First-principles data

With r2SCAN meta-GGA, we obtain for GaAl4As5 (space group I-4m2) a formation energy per atom of -0.60 eV atom⁻¹.

With r2SCAN meta-GGA, we obtain for orthorhombic Ca6CuPd2Au3 (space group Cmmm, orthorhombic) a formation energy per atom of -0.64 eV atom⁻¹.

With GFN1-xTB (tight binding), we obtain for monoclinic InAl2P3 (space group Cc, monoclinic) a V/N of 23.0 A^3/atom.

Calculations on a neutral P vacancy in Y8GeP3S4 (space group R-3m) (32-atom cell) with r2SCAN meta-GGA (remark: doubtful) yield an electronic DOS in a window of about ±0.4 eV centered on the Fermi energy of 0.312 states/eV per atom.

Calculations on the neutral nitrogen vacancy in tetragonal HfZrN2O (space group I4mm, tetragonal) (25-atom simulation cell, with respect to the elemental phases) with MACE-MPA-0 (machine-learned potential) yield a formation enthalpy of 3.77 eV.

Calculations on triclinic Re2S3Se (space group P-1, triclinic) with DFT-LDA (remark: doubtful: it includes the strain energy of another functional's geometry) yield a formation energy per atom of -0.67 eV atom⁻¹.

With r2SCAN meta-GGA, we obtain for the (010) face of monoclinic In2Ga2P3As (space group Cm, monoclinic) (10.1 Å thick) an electron affinity (EA) of 3.79 eV.

Calculations on the neutral niobium vacancy in cubic Ti2NbSn (space group Fm-3m, cubic) (32-atom simulation cell, with respect to the elemental phases) with PET-MAD-S 1.6 (machine-learned potential) yield a formation enthalpy of 0.98 eV.

With HSE06 hybrid DFT, we obtain for the (101) face of tetragonal MgIn2Se4 (space group I-42m, tetragonal) (15.5 Å thick) a surface energy γ of 0.44 J/m2.

With EAM (force field), we obtain for the (110) face of tetragonal Ti4Fe5Al (space group P4/mmm, tetragonal) (6.2 Å thick) a surface energy γ of 1.68 J/m2.

With SOGGA, we obtain for a substitutional beryllium impurity at the iron site in L12 Fe3Ge (1/24 substitution) an electronic DOS in a window of about ±0.4 eV centered on the Fermi energy of 0.945 states/eV per atom, a DOS spin polarization near E_F of -42.65 % and a largest atomic spin magnetic moment of 2.320 μB.

With rVV10, we obtain for a substitutional tungsten impurity at the silver site in monoclinic AgNCO (space group P2_1/m, monoclinic) (1/8 substitution) an energy of substitution of 4.22 eV.

With WC, we obtain for the (010) surface of Au3Sn2Bi (space group P21/m) (6.3 Å film) (remark: doubtful: it includes the strain energy of another functional's geometry) a surface energy γ of 0.84 J/m2.

Calculations on Co substituting for Pd in Ti6PdIn (space group Pm-3) (1 in 4) with r2SCAN meta-GGA yield an electronic DOS in a window of about ±0.4 eV centered on the Fermi energy of 1.206 states/eV per atom.

Calculations on a neutral germanium-on-niobium antisite in rhombohedral Nb2Mn3Ge (space group R-3m, rhombohedral) (24-site supercell) with HSEsol yield an electronic DOS in a window of about ±0.4 eV centered on the Fermi energy of 0.599 states/eV per atom, a DOS spin polarization near E_F of 18.19 % and a largest atomic spin magnetic moment of 3.511 μB.

Calculations on the (111) surface of Sc6Sn2O (space group Fm-3m) (20.5 Å film) with r2SCAN meta-GGA yield a work function Φ of 3.84 eV.

With DFT (PBEsol), we obtain for LaPd3Sn (space group Imma) a V/N of 20.1 A^3/atom.

Calculations on a slab cut parallel to the (10-11) plane of Na2Li2PbSb2 (film thickness ~8 Å, plane indexed on the ordered lattice, In replacing the outermost Li atoms) with DFT (PBEsol) yield an average distance from each atom to its closest neighbor of 2.986 angstrom, a separation of the outermost nuclei along the surface normal of 7.529 angstrom and a first-neighbor distance from a substitutional site to the film's host atoms of 2.940 angstrom.

With r2SCAN meta-GGA, we obtain for a substitutional tantalum impurity at the scandium site in Heusler ScPd2Sn (1/8 substitution) an electronic DOS in a window of about ±0.4 eV centered on the Fermi energy of 0.430 states/eV per atom.

With HSE06 hybrid DFT, we obtain for the (010) face of monoclinic ScO2 (space group C2/m, monoclinic) (5.0 Å thick) an ionisation energy of 5.21 eV.

With DFT (PBEsol), we obtain for neutral interstitial carbon in cubic Hf6Al2N (space group Fm-3m, cubic) (36-atom simulation cell, with respect to the elemental phases) a formation enthalpy of -0.75 eV.

Calculations on the neutral barium self-interstitial in trigonal BaIrAlO6 (space group P312, trigonal) (54-atom simulation cell, with respect to the elemental phases) with DFT-LDA (remark: doubtful: it includes the strain energy of another functional's geometry) yield a formation enthalpy of -5.31 eV.

Calculations on the (110) face of tetragonal BeCdO2 (space group I-42d, tetragonal) (9.8 Å thick) with HSE06 hybrid DFT yield an average distance from each atom to its closest neighbor of 1.742 angstrom, an extent of the slab's atomic coordinates along the surface normal of 8.646 angstrom and a shortest interatomic distance of 1.529 angstrom.

With HSE06+D3(BJ), we obtain for monoclinic Bi3Sb3Se2Te7 (space group Cm, monoclinic) a calculated largest eigenvalue gap in the neighborhood of the Fermi level of 0.534 eV and a calculated gap between the highest occupied and lowest unoccupied levels of 0.534 eV.

With PBEsol+DMFT, we obtain for cubic TiPtCuAl (space group F-43m, cubic) a maximum long-time d-shell magnetic moment in the paramagnetic phase of 0.091 μB, a maximum equal-time d-shell moment of 1.607 μB and an effective mass enhancement of 1.109.

With r2SCAN meta-GGA, we obtain for the (100) face of tetragonal CoPd3Ni4 (space group I4/mmm, tetragonal) (5.5 Å thick) an electronic DOS in a window of about ±0.2 eV centered on the Fermi energy of 1.049 states/eV per atom, a DOS spin polarization near E_F of -74.40 % and a largest atomic spin magnetic moment of 2.191 μB.

With BEEF-vdW, we obtain for the (101) surface of Hf4CuP (space group P4/mcc) (6.0 Å film) (remark: doubtful: it includes the strain energy of another functional's geometry) a surface energy γ of 1.95 J/m2.

With r²SCAN+SOC, we obtain for a neutral Te vacancy in Ti3Te (space group Pm-3n) (32-atom cell) an electronic DOS in a window of about ±0.4 eV centered on the Fermi energy of 1.308 states/eV per atom.

Calculations on trigonal LaZrSbO6 (space group P312, trigonal) with HSE12s yield a calculated band gap of 5.45 eV.

Calculations on a substitutional magnesium impurity at the calcium site in monoclinic CaWO4 (space group C2/c, monoclinic) (1/4 substitution) with r²SCAN+D3(BJ)-ATM yield a calculated largest eigenvalue gap in the neighborhood of the Fermi level of 4.328 eV and a calculated gap between the highest occupied and lowest unoccupied levels of 4.328 eV.

Calculations on monoclinic Ni2Co8Pt (space group C2/m, monoclinic) with PBEsol+DMFT yield a maximum long-time d-shell magnetic moment in the paramagnetic phase of 1.042 μB, a maximum equal-time d-shell moment of 1.696 μB and an effective mass enhancement of 2.614.

With SCAN+rVV10, we obtain for orthorhombic Au3Mg4 (space group Fmmm, orthorhombic) an electronic DOS in a window of about ±0.4 eV centered on the Fermi energy of 0.299 states/eV per atom.